Task: estimate the mBEEF result for the neutral nitrogen self-interstitial in CrMoCN [P-3m1, #164] (32-atom cell, chemical potentials of the pure elements) (remark: doubtful: it includes the strain energy of another functional's geometry).
Answer: defect formation enthalpy ΔH_f 3.53 eV

Q: What does PET-MAD-S 1.6 (machine-learned potential) give for a neutral vacant niobium site in NbAu2Ag [Cm, #8] (36-atom cell, chemical potentials of the pure elements)?
A: The defect formation enthalpy ΔH_f is 1.34 eV.

Q: What does r²SCAN give for a neutral Ru vacancy in RuIr2Co [I-4m2] (32-atom cell, from the pure elements) (remark: doubtful: the cells may be in different spin or electronic states, so their differences needn't come from the stated change)?
A: The defect formation enthalpy ΔH_f is 0.19 eV.

Q: What does rev-vdW-DF2 give for a neutral carbon interstitial defect in LaRu [P63/mmc, #194] (32-atom cell, chemical potentials of the pure elements) (remark: doubtful: it includes the strain energy of another functional's geometry)?
A: The defect formation enthalpy ΔH_f is 1.02 eV.

Task: estimate the LDA result for a neutral zinc-on-cadmium antisite (site 1 of 2) in Cd3ZnO4 [Cmmm, #65] (32-atom cell, chemical potentials of the pure elements) (remark: doubtful: it includes the strain energy of another functional's geometry).
Answer: defect formation enthalpy ΔH_f -0.30 eV

Task: estimate the HSE06 result for a neutral vacant arsenic site (next to 4 As, 4 Nb and 1 Ti) in TiNbSi2As2 [P4mm, #99] (24-atom cell, chemical potentials of the pure elements) (remark: doubtful: it includes the strain energy of another functional's geometry).
Answer: defect formation enthalpy ΔH_f 3.26 eV

Task: estimate the PBEsol result for a neutral vacant magnesium site (next to 12 Mg) in Mg14SiSb [P-6m2, #187] (32-atom cell, chemical potentials of the pure elements).
Answer: defect formation enthalpy ΔH_f 0.95 eV

Task: estimate the HSE06 result for a neutral vacant silicon site (next to 5 Si, 3 Ti and 2 V) in TiV2Si6 [C222, #21] (36-atom cell, chemical potentials of the pure elements) (remark: doubtful: it includes the strain energy of another functional's geometry).
Answer: defect formation enthalpy ΔH_f 2.92 eV

Task: estimate the PET-MAD-S 1.6 (machine-learned potential) result for a neutral vacant zirconium site (next to 4 Se and 2 Te) in Zr2Ti2Se5Te3 [P1, #1] (36-atom cell, chemical potentials of the pure elements) (remark: doubtful: it includes the strain energy of another functional's geometry).
Answer: defect formation enthalpy ΔH_f 5.57 eV

Task: estimate the PET-OMat-S (machine-learned potential) result for a neutral vacant aluminum site (site 1 of 3) in In2Ga2Al3N7 [R3m, #160] (42-atom cell, chemical potentials of the pure elements).
Answer: defect formation enthalpy ΔH_f 8.38 eV

Task: estimate the PET-OMat-S (machine-learned potential) result for a neutral P-on-Pd antisite in ZrPd2P2 [P-3m1] (30-atom cell, from the pure elements).
Answer: defect formation enthalpy ΔH_f 2.05 eV

Q: What does PET-MAD-S 1.6 (machine-learned potential) give for a neutral vacant nitrogen site (site 4 of 4) in TaNb4CN4 [I4mm, #107] (50-atom cell, chemical potentials of the pure elements)?
A: The defect formation enthalpy ΔH_f is 1.01 eV.

Task: estimate the r²SCAN result for a neutral selenium-on-tellurium antisite (site 1 of 3) in HgAl2SeTe3 [P1, #1] (35-atom cell, chemical potentials of the pure elements).
Answer: defect formation enthalpy ΔH_f -0.53 eV

Task: estimate the r²SCAN result for a neutral Sb-on-S antisite in Ba4SbS2 [P21/m] (28-atom cell, from the pure elements).
Answer: defect formation enthalpy ΔH_f 1.84 eV

Q: What does HSE06 give for a neutral vacant gallium site (next to 2 Ga) in La3Ga3Ge [Imm2, #44] (35-atom cell, chemical potentials of the pure elements) (remark: doubtful: it includes the strain energy of another functional's geometry)?
A: The defect formation enthalpy ΔH_f is 2.45 eV.

Task: estimate the optB88-vdW result for a neutral boron interstitial defect in Ca3YAl8 [P3m1, #156] (36-atom cell, chemical potentials of the pure elements) (remark: doubtful: it includes the strain energy of another functional's geometry).
Answer: defect formation enthalpy ΔH_f 1.47 eV

Task: estimate the PBEsol result for a neutral vacant gallium site (4-fold site) in ScInGa2O6 [Cm, #8] (30-atom cell, chemical potentials of the pure elements).
Answer: defect formation enthalpy ΔH_f 9.35 eV

Task: estimate the OFR2 result for a neutral cadmium-on-germanium antisite (next to 6 Cd and 3 Yb) in YbCdGe [P31m, #157] (27-atom cell, chemical potentials of the pure elements) (remark: doubtful: it includes the strain energy of another functional's geometry).
Answer: defect formation enthalpy ΔH_f 0.64 eV

Task: estimate the HSE06 result for a neutral carbon interstitial defect in La4Pt [I4/m, #87] (25-atom cell, chemical potentials of the pure elements) (remark: doubtful: it includes the strain energy of another functional's geometry).
Answer: defect formation enthalpy ΔH_f -0.02 eV

Task: estimate the PBEsol result for a neutral Mo vacancy (site 1 of 2) in MoSiC2 [R3m] (32-atom cell, from the pure elements).
Answer: defect formation enthalpy ΔH_f 3.33 eV

Q: What does GAM give for a neutral vacant tin site in SnSi3 [Pmmn, #59] (32-atom host supercell, Sn-rich regime) (remark: doubtful: it includes the strain energy of another functional's geometry)?
A: The defect formation enthalpy ΔH_f is 3.36 eV.

Q: What does SevenNet-0 (machine-learned potential) give for a neutral Au-on-Ti antisite (8-fold site) in Ti2Pd2Au2InAl [P-4m2] (32-atom cell, from the pure elements)?
A: The defect formation enthalpy ΔH_f is 1.28 eV.

Task: estimate the r²SCAN+rVV10 result for a neutral Y vacancy in Y6VO12 [R-3] (38-atom cell, from the pure elements).
Answer: defect formation enthalpy ΔH_f 13.64 eV

Q: What does OFR2 give for a neutral Nb interstitial in Nb4NiInC2 [P-6m2] (32-atom cell, from the pure elements) (remark: doubtful: it includes the strain energy of another functional's geometry)?
A: The defect formation enthalpy ΔH_f is 6.93 eV.